* amorphous-phase Ga2O3, O atom (bonded to 3 Ga at 1.83 to 2.02 Å), sample 1, generated by quenching, no defect introduced: r²SCAN (remark: such values missed their lab check; a learned potential made the glass) nuclear quadrupole coupling constant C_Q of ¹⁷O 4.95 MHz, electric field gradient asymmetry parameter 0.62
* one F atom replacing one O atom in a-InGaZnO4 cooled at a rate of 3 K ps⁻¹, nearest neighbors of the original O atom: Ga (1.88 Å), Zn (2.02 Å), Zn (2.10 Å), In (2.29 Å), E_F = E_C, vs. ½F2 and ½O2: HSE06 (relaxed in HSE06) (remark: a learned potential made the glass; not checked against measurements; one site in one model) defect formation energy, q = +1 -0.86 eV
* titanium disilicide (TiSi2) [Fddd, No. 70], bromine hopping between interstitial positions, slowest diffusion direction [010], axes ordered a ≤ b ≤ c, in the ground state Br occupies the site of a kicked-out Si atom: r2SCAN+rVV10 + harmonic transition-state theory on rescaled r2SCAN geometries and vibrations (remark: not checked against measurements; the small cell strains the saddle, raising its energy; most of the impurity would be trapped at vacancies, so a measured diffusivity would be lower) log10 of the diffusion coefficient in m²/s at 100 °C -39.8, log10 of the diffusion coefficient in m²/s at 400 °C -25.4, log10 of the diffusion coefficient in m²/s at 800 °C -18.7, effective activation energy of diffusivity, −k_B d(ln D)/d(1/T), at 400 °C 2.39 eV, log₁₀[D₀/(m² s⁻¹)] at 400 °C -7.4
* decomposition step of surface-bound cyclic C(CH2CH3)CH2CH2CH2CHCH to cyclic C(CH2CH3)CH2CH2CHCHCH plus adsorbed H on Ru(10-11): RPBE//rev-vdW-DF2 (remark: not checked against measurements) reaction energy with each species adsorbed separately -0.38 eV
* H⁻ formation from gaseous SbH2(SiH3) by electron-induced ion-pair dissociation, leaving a rearranged SbH(SiH3)⁺ fragment: CCSD(T)//ωB97X-D3(BJ) (remark: not checked against measurements) thermochemical threshold at 0 K 10.17 eV
* gaseous ZnMe2, name: dimethylzinc: ωB97M-V//ωB97X-D3(BJ) C 2p character of the orbital vacated on vertical ionization 88 %, C 2s character of the orbital vacated on vertical ionization 6 %, vacated-MO fraction outside the free atoms' occupied AO shells (vertical ionization) 5 %, r.m.s. radius of the orbital that loses an electron on vertical ionisation 2.0 Å
* pristine (101) facet of anatase TiO2, Cl atom (in Cl3Hf; bonded to Hf) of the adsorbed product of the step HfCl4 → HfCl3* + Cl*, adsorbed at a surface density of 0.86 × 10¹⁴ per cm²: PBEsol ΔSCF on r2SCAN+rVV10 geometries (remark: not checked against measurements; the product may have lower forms) ΔBE(Cl 2p3/2) vs. Cl bonded to Hf in HfCl4(g) -2.35 eV
* wurtzite-type AlN with lutetium substituted on 16.7% of the cation sites, (0001) epitaxial film, +1% biaxial strain, alloy modeled by one Al40Lu8N48 SQS: LDA (remark: not checked against measurements) lattice parameter a 3.220 Å, lattice parameter c 4.957 Å
* gas-phase oxidative addition IrCp(CO) + CH3OH → IrH(CH3O)Cp(CO): CCSD(T)//ωB97X-D3(BJ) (remark: the same calculation in ωB97M-V missed its lab check on transition metals' reaction enthalpies; strong spin-orbit coupling is left out) ΔH_r(T = 298 K) -148.7 kJ mol⁻¹
* polar orthorhombic (Pca21) ZrO2 with Y on 6.25% of the cation sites and compensating vacancies on 1.56% of the O sites, ε_xx = ε_yy = +2% referred to the polar phase's (111) plane, this phase's own lowest-energy orientation, one SQS realization, Zr30Y2O63: r2SCAN+rVV10 cell volume per cation 34.99 Å³, (σ_xx + σ_yy)/2 with z along the plane normal, tensile positive 5.8 GPa
* lone Zn ad-atom on Mo(110): RPBE (remark: the same calculation in r2SCAN+rVV10 missed its lab check on metal adatoms) E_ad, free-atom reference (negative for exothermic adsorption) -1.128 eV
* gaseous Ge(OH)(Me-amd)⁺, doublet, cation of: (N,N'-dimethylacetamidinato)(hydroxo)germanium: ωB97X-D3(BJ) ZPE correction 3.972 eV
* gaseous ZrEtCl2⁻, singlet, rearranged, anion of: dichloro(ethyl)zirconium: r2SCAN-D4//ωB97X-D3(BJ) (remark: a ground state's spin is unsure) relative electronic energy of the triplet (singlet = 0) 0.02 eV
* 4H-SiC [P63mc], Hg on Si's site, in its lowest form at each charge: HSE (remark: not checked against measurements) hydrostatic strain-induced shift in formation energy for charge state q = 0 at ΔV/V = -1.5% 238 meV, hydrostatic strain-induced shift in formation energy for charge state q = 0 at ΔV/V = +1.5% -232 meV, formation energy at -2% (001) biaxial strain relative to the unstrained crystal, q = 0 401 meV, formation energy at +2% (001) biaxial strain relative to the unstrained crystal, q = 0 -426 meV, strain-induced shift in formation energy for the lowest-energy defect orientation, uniaxial stress along [100], -1% strain, q = 0 78 meV, strain-induced shift in formation energy for the lowest-energy defect orientation, uniaxial stress along [100], +1% strain, q = 0 -87 meV
* gas-phase reaction WF6 + Si(NH2)3 → WF5 + SiF(NH2)3, second reactant: a molecular model of a K centre, which is a threefold Si with an unpaired electron; surface modeled: silicon nitride: PBE0-D3(BJ)//ωB97X-D3(BJ) (remark: not checked against measurements; the pair has a much lower bound form, so the molecule may stay on the site instead; strong spin-orbit coupling is left out) ΔH_r(T = 298 K) -171.6 kJ mol⁻¹
* wurtzite ZnO with Na on 16.7% of the cation sites and Al on 16.7% of the cation sites, stress-free, one quasi-random Zn32Na8Al8O48 cell, uniform polarization reversal through the layered hexagonal structure: r2SCAN+rVV10 (remark: this method missed its lab check; real films switch at far lower fields) E_c (intrinsic, max. path slope, forward) 15.0 MV/cm, intrinsic coercive field from max. dE/dP along the path, backward switching 15.8 MV/cm
* amorphous oxide of Ga and Zn in the atomic ratio 1:2, Ga atom (bonded to 4 O at 1.81 to 1.92 Å) (the lower in coupling of 2 such), sample 1, generated by quenching, no defect introduced: HSE06 on r2SCAN geometries (remark: such values missed their lab check; a learned potential made the glass; the sign means little, as η is near 1) ⁷¹Ga C_Q -26.3 MHz
* InP:Si (F-43m, N_Si = 7.3×10²⁰ cm⁻³, 3.7% of P sites), periodic impurity array (q = 0), undoped r2SCAN+rVV10 latt. params., w/o SOC: LAK on r2SCAN geometries (remark: the same calculation in HSE06 missed its lab check) calculated E_g(charged) − E_g(neutral) for the undoped host with as many holes in jellium 0.011 eV, optical bandgap increase of the undoped host with as many holes in a homogeneous neutralizing background 0.358 eV, optical effective mass m*_opt of the dopant-free host with as many holes and a uniform neutralizing background 0.558 m_e, unscreened plasma energy of the pristine host with as many holes and a uniform compensating background charge 1.34 eV
* C [Fd-3m], Mg on C's site, charge 0, spin 1, about C3v symmetry, nucleus: C with 4 C at 1.54 to 1.56 Å, 2.53 Å from the atom with the most spin, mean of 3 alike: PBEsol on HSE06 geometries (remark: not a gapped ground state in this method) ¹³C isotropic hyperfine parameter a_iso 2.72 MHz, dipolar part of the ¹³C hyperfine interaction, (A∥ − A_iso)/2 -0.50 MHz, Voronoi spin population of the atom 0.010 electrons
* Hf0.5Zr0.5O2 in the monoclinic P21/c phase, V substituting on 12.5% of cation sites and N on 6.25% of anion sites, zero external stress, random alloy modelled by one Hf14Zr14V4O60N4 SQS: r2SCAN+rVV10 (remark: not checked against measurements) shortest axis of the pseudocubic unit cell 5.096 Å, intermediate edge length of the pseudocubic cell 5.133 Å, longest pseudocubic lattice constant 5.332 Å
* single H atom adsorbed on clean GaN(10-10): GGA-PBEsol (remark: not checked against measurements) E_ad, free-atom reference (negative for exothermic adsorption) -2.921 eV
* ferroelectric orthorhombic hafnia, titanium at the hafnium position next to an oxygen vacancy (Ti_Hf–V_O), most stable configuration of each charge state: DD-r2SCAN (remark: not checked against measurements) trace of the relaxation volume tensor for q = -1, E_F at the VBM -2.4 Å³, trace of the relaxation volume tensor for q = -1, E_F at the CBM -4.2 Å³
* initially bare rutile SnO2(110), after replacing 1.6 O per nm² by 2 Cl each, 1.29 nm² cell: r2SCAN+rVV10 (remark: from a provisional projection; sensitive to the slab's thickness) mean ICOHP per Cl–Sn bond, added Cl with 2 Sn neighbours -3.84 eV, ICOBI bond index of the Cl–Sn bonds, averaged over added Cl with Sn coordination number 2 0.49
* MoF4 on (110)-oriented tetragonal MoSi2 with a mixed Mo/Si terminating layer: RPBE//rev-vdW-DF2 (remark: the same calculation in rev-vdW-DF2 missed its lab check on binding energies) harmonic-oscillator adsorption free energy at 10 Pa, 200 °C -1.09 eV, harmonic-oscillator adsorption free energy at 10 Pa, 300 °C -0.79 eV, harmonic-oscillator adsorption free energy at 10 Pa, 400 °C -0.49 eV
* clean (100)-oriented TiN surface, reaction MoO2Cl2 → MoO2Cl* + Cl* at a full inhibitor layer of HCOOH (bound by HCOOH → CHO2* + ½ H2; 5.6 per nm²), 1.78 nm² surface unit cell: r2SCAN+rVV10 (remark: not checked against measurements; other bonds change too; the inhibitors move aside, over an unknown barrier) energy of the adsorbed products relative to the separated reactants -0.04 eV
* amorphous In-Ga-Zn oxide (In:Ga:Zn = 3:1:2), O atom (neighbours Ga at 2.02 Å (which has 6 O), In at 2.17 Å (6 O), In at 2.19 Å (6 O), In at 2.22 Å (6 O)), defect-free, quenched sample 3: r2SCAN ΔSCF (remark: not checked against measurements; a learned potential made the glass) XPS chemical shift ΔE_b of the O 1s level relative to its mean in the defect-free film -0.40 eV
* Ru single atom on a free-standing 1H-MoTe2 monolayer with a single O-for-Te substitution in the top Te layer: rev-vdW-DF2 on r2SCAN+rVV10 geometries (remark: not checked against measurements; assumes that the spin changes freely) permeation barrier across the sheet, referenced to the lowest-energy site 1.87 eV
* amorphous SiO2 with 4.1×10¹⁴ OH/cm², RuO4 adsorbed on a full inhibitor layer of butyltrihydroxysilane (bound by Si(nBu)(OH)3 + H* → SiC4H11O2* + H2O; 2.8 per nm²), 1.45 nm² periodic slab, gas held at 10 Pa: transition-state theory on HSE06-D3(BJ)//r2SCAN+rVV10 (remark: not checked against measurements; one patch of a glass that a learned potential made; the slab has a lower form; with estimated vibrations) log10 θ_eq of the intact molecule at 250 °C, neglecting reactions -7.6
* NiAl(110) (clean surface), O atom (in CO; bonded to C) of reacted Ni(CO)4 (split into C3NiO3 (on Al and Ni) and CO (on Ni)), adsorbed at a surface density of 1.08 × 10¹⁴ per cm²: r2SCAN on r2SCAN+rVV10 geometries (remark: other products may be lower) Bader charge on O in the ground state -1.13 e, Bader charge of O with the core hole (hole charge included) -0.71 e, extra electrons in the adsorbate's Bader volumes with the core hole relative to the ground state (overestimate of charge transfer) 1.03
* reaction Co(CH2CHCH2)(CO)3(g) + 1/2 H2(g) → Co(s) + 3/2 C2H4(g) + 3 CO(g): ωB97M-V with measured sublimation enthalpies (remark: this method missed its lab check) ΔH_298K for the reaction 0.19 eV
* wurtzite GaN with 4.17% Zn and 4.17% Zr on the cation sublattice, zero external stress, random alloy modelled by one Ga44Zn2Zr2N48 SQS: HSE (remark: not checked against measurements) ε_⊥^S (static, E ⊥ c) 9.64, κ_33 (static, fixed strain) 10.97
* the gas-phase dissociative ionization e⁻ + SnH2(CF3) → SnH(CF3)⁺ + H + 2 e⁻: PBE0-D3(BJ)//ωB97X-D3(BJ) (remark: not checked against measurements) thermochemical threshold at 0 K 10.72 eV